r2SCAN gives an O atom (neighbours Zn at 1.97 Å (which has 4 O), Zn at 2.05 Å (4 O), Zn at 2.07 Å (4 O), In at 2.18 Å (3 O); 2.74 Å from the defect) at an O vacancy with one H 2.7 Å away (charge 0; as H on metal; the missing O was bonded to 1 In and 2 Zn; the metals nearest to the vacant site are In at 1.7 Å, Zn at 2.2 Å, Zn at 2.5 Å, Zn at 2.6 Å and Zn at 3.1 Å) in amorphous In-Zn oxide (In:Zn = 1:5) (remark: not checked against measurements; a learned potential made the glass; this form is never the stable one in HSE06) an oxygen-17 isotropic hyperfine coupling (HFC) of -28.3 MHz, a smallest-magnitude ¹⁷O A-tensor principal component of -14.7 MHz, a principal ¹⁷O HFCC (middle in magnitude) of -14.9 MHz and a ¹⁷O hyperfine principal value (largest in magnitude) of -55.4 MHz.
PBEsol on HSE06 geometries predicts that As on Si's site next to Se on Si's site in diamond cubic Si [Fd-3m] (charge 0, spin 1/2, about C3v symmetry, nucleus: Si with 4 Si at 2.34 to 2.36 Å, 5.8 Å from the atom with the most spin, mean of 3 alike) (remark: probably depends on the cell's size; the isotropic part lacks core polarization) has an A_iso(²⁹Si) of -18.7 MHz and an axial component b of the ²⁹Si hyperfine tensor (A∥ = a + 2b) of -0.45 MHz.
RPBE ΔSCF on r2SCAN+rVV10 geometries predicts that a C atom (in C2H6N; bonded to 3 H and N; one of 4 alike) of the adsorbed product of the step Ti(NMe2)3* → Ti(NMe2)2* + NMe2* (earlier: Ti(NMe2)4 dissociates at its bond to NMe2) on bare W(110) slab (coverage 0.88 per nm²) (remark: not checked against measurements; the product may have lower forms) has a core-level C 1s binding-energy shift (relative to C bonded to 3 H and N in gaseous Ti(NMe2)4, a mean over 8 such atoms, after adding the adsorbate-free surface's work function) of -0.71 eV.
r2SCAN+rVV10//rev-vdW-DF2 gives the reaction Ir(Me-amd)(CO)₂* → Ir(CH₃NC(CH₃)NCH₂)(CO)₂* + H* on Ir(111) precovered with 5.6 CO per nm² (1.61 nm² cell, Me-amd: N,N'-dimethylacetamidinate) (remark: the same calculation in rev-vdW-DF2 missed its lab check on clean surfaces' barriers) a forward activation barrier from the adsorbed reactant of 0.67 eV.
r2SCAN + harmonic transition-state theory gives argon hopping between interstitial positions in Pd (palladium) [Fm3̄m] (at rest Ar takes a site of Pd and pushes that atom out) (remark: not checked against measurements; run without spin, though r2SCAN would give the crystal moments; the small cell strains the interstitial, raising its energy; the small cell strains the saddle, raising its energy; a lower path may have been missed; most of the impurity would be trapped at vacancies, so a measured diffusivity would be lower; reaching this path from the most stable site may cost more) a log10 diffusivity (m²/s, T = 100 °C) of -11.0, a log10 diffusivity (m²/s, T = 400 °C) of -9.5, a log10 diffusivity (m²/s, T = 800 °C) of -8.8, a diffusion E_a (local Arrhenius slope, 400 °C) of 0.24 eV and a log10 D_0 (D_0 in m²/s, T = 400 °C) of -7.7.
r2SCAN gives an isolated [111] wire in vacuum, 0.42 nm in diameter, of Mo₃Al [Pm3̄n] (8 atoms per repeat, as Al2Mo6) (remark: partly reconstructed from the ideal cut; magnetic here, unlike the bulk, perhaps spuriously) a mean bond-length relaxation (d_relaxed − d_ideal)/d_ideal from the ideal cut of -3.4 %.
r2SCAN+rVV10 gives one Au adatom on the clean monoclinic HfO₂(1̄11) surface a minimum adatom–O distance at the TS of the lowest-barrier hop of 2.46 angstrom, an elevation above the unadsorbed surface's outermost atom at the activated state of the easiest hop of 1.34 angstrom, an atoms-in-molecules (AIM) charge at the saddle point of the minimum-barrier hop of -0.06 e and an absolute value of the Hirshfeld-projected spin moment on the adatom, easiest-hop TS of 0.72 μ_B.
harmonic transition-state theory on r2SCAN+rVV10//rev-vdW-DF2 gives the reaction Al(EtCp)* → Al* + (EtCp)* on Al-terminated NiAl(100) (remark: the same calculation in rev-vdW-DF2 missed its lab check on barriers; the barrier may be far too high, as the path may not begin at the reactant's lowest pose) a 300 °C reverse rate constant per site at unit coverages, log10(k/s⁻¹) of -1.5 and a log10 of the reaction probability per gas-surface collision at 300 °C of 0.0.
r2SCAN on r2SCAN+rVV10 geometries gives a surface Rh atom (bonded to 9 Rh, and to C and Co of the adsorbate; 0.2 Å above the adsorbate-free surface's top heavy atom; one of 2 alike) beside intact adsorbed CoCp2 on bare Rh(111) slab (coverage 1.01 per nm²) (remark: partly dissociated, with a bond stretched by over 18%; includes a rearrangement of the slab) a ground-state q_Bader(Rh) of 0.00 e, a Bader charge on Rh in the core-hole state, including the charge of the hole of -0.12 e, a ground-state spin moment on the rhodium atom of -0.12 μ_B, a Rh local magnetic moment (spin part, with core hole) of -0.05 μ_B and a spread of the Rh 3d5/2 initial-state shifts across like atoms (highest minus lowest) of 0.09 eV.
PBEsol on HSE06 geometries gives a carbon atom occupying a nitrogen lattice site adjacent to a titanium atom occupying an aluminum lattice site (C_N–Ti_Al) in wurtzite aluminum nitride [P6₃mc] (charge -1, spin 1/2, about Cs symmetry, nucleus: Al with 3 N at 1.91 to 1.92 Å and 1 C at 1.92 Å, 3.0 Å from the atom with the most spin) an aluminum-27 nuclear quadrupole coupling eQV_zz/h of -4.59 MHz and a site spin magnetisation (Voronoi-cell integration) of 0.003 electrons.
r2SCAN gives B on Be's site next to a vacancy of O in wurtzite BeO [P63mc] (charge +1, C3v symmetry) an average distance between the defect B atom and 3 neighboring O atoms of 1.532 angstrom and a total spin moment m_spin of 0 μ_B.
r2SCAN on r2SCAN+rVV10 geometries gives a surface Ga atom (bonded to 3 O, and to S of the adsorbate; level with the adsorbate-free surface's top heavy atom; one of 2 alike) beside reacted H2S (split into SH (on Ga) and H (on O)) on bare β-Ga2O3(010) (coverage 0.73 per nm²) (remark: the surface is metastable, as it has a lower form; other products may be lower) a ground-state q_Bader(Ga) of 1.77 e and a Bader charge on Ga in the core-hole state, including the charge of the hole of 2.10 e.